crystal & symmetry & theory & enthalpy of formation [eV per atom] \\
\hline
Ni$_{3}$Ta$_{2}$ & I4/mmm & r²SCAN & -0.20 \\
YCuSn & P63mc & GGA-PBE & -0.62 \\